Computed values

## MgSnO2 (Cm), N substituting for O (site 5 of 6), 1 in 16
r2SCAN+D3(BJ)-ATM results
net spin magnetisation per cell: 1 Bohr magnetons
largest on-site spin moment: 0.194 Bohr magnetons